1. SnPb$_4$S$_5$(11$\bar{2}$0) slab in R$\bar{3}$m, no. 166, thickness t = 6.2 Å: PBEsol mean nearest-neighbor separation 2.617 Å, film thickness t from the outermost nuclear positions 4.040 Å, shortest interatomic distance 2.416 Å
2. IrRu$_2$Hf$_3$(110) slab in P4/mmm, no. 123, thickness t = 9.2 Å: r2SCAN mean nearest-neighbor separation 2.712 Å, film thickness t from the outermost nuclear positions 6.992 Å, shortest interatomic distance 2.612 Å
3. Bi$_2$InY(110) slab in P4/mmm, no. 123, thickness t = 11.8 Å: r2SCAN mean nearest-neighbor separation 3.187 Å, film thickness t from the outermost nuclear positions 9.136 Å, shortest interatomic distance 3.055 Å
4. Ge5SSe3Te in R3m, (11-20) surface, 7.9 Å film: HSE06 mean nearest-neighbor separation 2.539 Å, film thickness t from the outermost nuclear positions 6.381 Å, shortest interatomic distance 2.328 Å
5. Cd$_3$Mg$_2$Se$_2$Te$_3$(010) slab in Cm, no. 8, thickness t = 6.7 Å: HSE06 mean nearest-neighbor separation 2.636 Å, film thickness t from the outermost nuclear positions 5.009 Å, shortest interatomic distance 2.512 Å
6. Ag$_5$Pt(10$\bar{1}$0) slab in P$\bar{6}$2m, no. 189, thickness t = 4.3 Å: r2SCAN mean nearest-neighbor separation 2.767 Å, film thickness t from the outermost nuclear positions 2.751 Å, shortest interatomic distance 2.732 Å
7. WTaS$_3$Te in Cm, no. 8, sheet, 1L: r²SCAN+D3(BJ) mean nearest-neighbor separation 2.473 Å, z$_{max}$ − z$_{min}$ of the atomic positions 3.606 Å, unit-cell parameter a 3.232 Å, unit-cell edge length b 5.809 Å
8. Pb$_2$SSe(100) slab in Pmn2$_1$, no. 31, thickness t = 4.3 Å: r2SCAN mean nearest-neighbor separation 2.775 Å, film thickness t from the outermost nuclear positions 2.186 Å, shortest interatomic distance 2.727 Å
9. Y$_3$NdS$_6$(010) slab in P2$_1$/m, no. 11, thickness t = 3.9 Å: PBEsol mean nearest-neighbor separation 2.592 Å, film thickness t from the outermost nuclear positions 3.787 Å, shortest interatomic distance 2.553 Å
10. MoAlN2 in P3m1, (11-20) surface, 7.5 Å film: r2SCAN mean nearest-neighbor separation 1.875 Å, film thickness t from the outermost nuclear positions 6.097 Å, shortest interatomic distance 1.808 Å
11. K3NbO2S2 in Fmm2, (110) surface, 10.3 Å film: HSE06 mean nearest-neighbor separation 2.270 Å, film thickness t from the outermost nuclear positions 9.347 Å, shortest interatomic distance 1.776 Å
12. Mg2Si in Pnma, (001) surface, 4.0 Å film: r2SCAN mean nearest-neighbor separation 2.629 Å, film thickness t from the outermost nuclear positions 2.148 Å, shortest interatomic distance 2.629 Å
13. Al$_6$NiCo$_5$(100) slab in P2/m, no. 10, thickness t = 6.0 Å: r2SCAN mean nearest-neighbor separation 2.415 Å, film thickness t from the outermost nuclear positions 4.280 Å, shortest interatomic distance 2.373 Å
14. Ta5RhPt4 in P4/mmm, (101) surface, 11.1 Å film: r2SCAN mean nearest-neighbor separation 2.735 Å, film thickness t from the outermost nuclear positions 10.82 Å, shortest interatomic distance 2.634 Å
15. InPt$_2$Y(010) slab in P2$_1$/m, no. 11, thickness t = 8.7 Å: r2SCAN mean nearest-neighbor separation 2.771 Å, film thickness t from the outermost nuclear positions 6.648 Å, shortest interatomic distance 2.723 Å
16. Mo$_3$W$_4$(11$\bar{2}$0) slab in R3m, no. 160, thickness t = 8.9 Å: r2SCAN mean nearest-neighbor separation 2.670 Å, film thickness t from the outermost nuclear positions 6.593 Å, shortest interatomic distance 2.658 Å
17. SnCu$_3$(11$\bar{2}$0) slab in P6$_3$/mmc, no. 194, thickness t = 8.2 Å: r2SCAN mean nearest-neighbor separation 2.511 Å, film thickness t from the outermost nuclear positions 7.422 Å, shortest interatomic distance 2.423 Å
18. NbTaN$_2$(11$\bar{2}$0) slab in P$\bar{6}$m2, no. 187, thickness t = 7.3 Å: r2SCAN mean nearest-neighbor separation 2.139 Å, film thickness t from the outermost nuclear positions 5.741 Å, shortest interatomic distance 2.037 Å
19. Al$_5$NiCoRu$_3$(110) slab in P4mm, no. 99, thickness t = 6.3 Å: PBEsol mean nearest-neighbor separation 2.491 Å, film thickness t from the outermost nuclear positions 4.235 Å, shortest interatomic distance 2.396 Å
20. RuCuAl3 in I4mm, (110) surface, 6.6 Å film: r2SCAN mean nearest-neighbor separation 2.541 Å, film thickness t from the outermost nuclear positions 4.612 Å, shortest interatomic distance 2.463 Å
21. Al$_3$AsSb$_2$(100) slab in I$\bar{4}$m2, no. 119, thickness t = 10.6 Å: HSE06 mean nearest-neighbor separation 2.554 Å, film thickness t from the outermost nuclear positions 9.137 Å, shortest interatomic distance 2.431 Å
22. In$_3$Yb, (111) film, ≈8 Å thick, In → Sn substitution at the outermost In sites: PBEsol (remark: doubtful) mean nearest-neighbor separation 3.174 Å, z$_{max}$ − z$_{min}$ of the atomic positions 5.503 Å
23. In$_2$Te(001) slab in C2/m, no. 12, thickness t = 12.6 Å: PBEsol mean nearest-neighbor separation 3.006 Å, film thickness t from the outermost nuclear positions 10.11 Å, shortest interatomic distance 2.874 Å
24. CoFe$_7$(100) slab in I4/mmm, no. 139, thickness t = 9.9 Å: r2SCAN mean nearest-neighbor separation 2.434 Å, film thickness t from the outermost nuclear positions 8.176 Å, shortest interatomic distance 2.373 Å